rVV10 gives SrSc2O4 (space group C2/m) a volume per atom of 14.4 Å³ per atom.

WC gives CsBa2F5 (space group I4/mmm) an effective mass of electrons of 0.47 m₀.

optB88-vdW gives TiNi₄Ga (space group F4̄3m) (in the unit cell of ZrNi₄Ga) a theoretical band gap of 0.00 eV.

HSE06+D3(BJ) gives InGaTe2 (space group R3m) a theoretical band gap of 0.73 eV.

r2SCAN+SOC gives SnSi₄Ge₂C (space group Pm) ((001)-plane biaxial strain: +2%, cell clamped out of plane) a density of states within about 0.2 eV of the Fermi energy of 0.097 states/eV per atom, an E(ε) − E(0) of 10.16 meV atom⁻¹ and a half-trace of the in-plane stress tensor (compression negative) of 3.985 GPa.

MACE-MPA-0 (machine-learned potential) gives Nb₂Ru (space group I4/mcm) (in the unit cell of Nb₂Fe) a softest optical mode frequency at q = 0 (negative if unstable) of 91.57 cm⁻¹.

r2SCAN+rVV10 predicts that CuAuGa₂S₄ (space group I4̄) has a theoretical direct band gap of 0.785 eV.

DFT (LDA) predicts that Cs3RbSe2 (space group P-4m2) has a ΔHf of -1.09 eV per atom.

hybrid DFT (HSE06) predicts that BaIn₂ (space group P6₃/mmc) has a theoretical band gap of 0.00 eV.

DFT (r2SCAN) gives NaAg₃TiSe₄ (space group P4̄3m) an a-axis lattice constant of 6.240 Å, a crystallographic density Dx of 4.855 g/cc and a mean nearest-neighbour (NN) spacing of 2.565 Å.

hybrid DFT (HSE06) predicts that La₄Te₂Se₂H₃F (space group Cm) has a crystallographic density Dx of 6.341 g/cc, a mean nearest-neighbour (NN) spacing of 2.663 Å, an a-axis lattice constant of 18.62 Å, a cell length b of 4.174 Å, a lattice constant c of 7.245 Å and a lattice angle β of the conventional cell of 112.9 deg.

DFT (PBEsol) predicts that CsAcO₂ (space group P6₃/mmc) has an effective mass of electrons of 0.55 m₀.

DFT (LDA) predicts that CdSb₂ (space group P4₃2₁2) has an effective mass of electrons of 0.09 m₀.

DFT (PBEsol) gives SrZn₂ (space group P6/mmm) a ρ(300 K) of 17.9 uOhm cm.

hybrid DFT (HSE06) predicts that RbK₂H₂F (space group I4/mmm) (under biaxial strain of +0.75% in the (001) plane) has a theoretical direct band gap of 4.933 eV.

DFT (r2SCAN) gives Sr₂NiCuSb₂ (space group P6̄m2) (under biaxial strain of -2.4% in the (0001) plane) (remark: without LO-TO splitting) a maximum zone-center phonon frequency (no LO-TO splitting) of 240 cm⁻¹.